PBE predicts that trigonal Hg2Mg2S3Se (P3m1) has a calculated direct gap Eg,dir of 0.527 eV.

PBE predicts that NaYZr2O6 (Amm2) (at 6 GPa) has a harmonic average of the effective mass of holes over crystal directions of 1.714 m₀.